We ran DFT-r2SCAN on a Si dangling bond (backed by two Si and one O) with added S near the interface of SiO2 on Si0.75Ge0.25(001) strained to Si (0.8 Å deep in Si0.75Ge0.25, measured from interface 2) (remark: one site in one model; shallow levels aren't counted; a lower structure may be missing; the passivant also bonds to other atoms) and found that its equilibrium trap charge state with the Fermi level at Ev of Si0.75Ge0.25 is 1 e and its q (EF at Si0.75Ge0.25 CBM) is -1 e. When a Si vacancy near the interface of pseudomorphic Si on Si0.75Ge0.25(001) (7.4 Å into the Si from interface 1, at a site bonded to 4 Si) is calculated with DFT-r2SCAN (remark: one site in one model; shallow levels aren't counted), the equilibrium trap charge state with the Fermi level at Ev of Si0.75Ge0.25 is 0.00 e and the q (EF at Si0.75Ge0.25 CBM) is -2 e.